Computed values

When H grain-boundary diffusion in fcc Au along the Σ5 (310)[001] symmetric tilt boundary is calculated with RPBE (remark: the same calculation in r2SCAN missed its lab check), the energy change on segregation from the lowest-energy site in bulk Au (negative if energetically favourable) is -0.34 eV.